Computed values

r2SCAN gives La2ScTaO7 (Cmmm, #65) a ΔH_f of -3.5 eV atom⁻¹.
SevenNet-l3i5 (machine-learned potential) gives Ag2ClF (P4/mmm, #123) a G_H of 4.12 GPa, a Hill-averaged Young's modulus of 11.99 GPa, an elastic stiffness constant C11 of 49.03 GPa, an elastic stiffness constant C12 of 40.12 GPa, an elastic stiffness constant C13 of 42.56 GPa and an elastic stiffness constant C33 of 75.71 GPa.